First-principles data

optB86b-vdW predicts that a bilayer of WSiGeN4 (N-Ge-N-W-N-Si-N from the bottom) on WSi2N4 sliding from AbBcBbA BaAcAaB to AbBcBbA CbBaBbC stacking (sites lettered from the bottom, anions in capitals, strained to a common lattice) (remark: not checked against measurements) has a lattice const. of 2.932 angstrom, a change in the electrostatic potential rise from the vacuum below to the vacuum above of -88.5 mV, a half the magnitude of the change in 2D out-of-plane polarization on switching of 0.392 pC/m and a peak interlayer shear stress (out of AbBcBbA BaAcAaB stacking) of 1045 MPa.
r²SCAN molecular dynamics predicts that one impact of a neutral 15 eV Ar atom on bare Si0.5Ge0.5(100), with buckled dimers (p(2×2)) (incident along the normal, on a line that passes 0.80 Å from Ge at the top and 1.81 Å from Ge 1.5 Å below the top, slab at 0 K, depths below the host's highest atom, negative above it) (remark: one trajectory, not a mean) has a potential energy change at 51.5 fs of 2.09 eV, a potential energy change at 64.9 fs of 1.39 eV, a potential energy change at 91.4 fs of 4.79 eV, a potential energy change at 123.9 fs of 8.09 eV, a potential energy change at 174.9 fs of 8.01 eV and a potential energy change at 204.9 fs of 8.19 eV.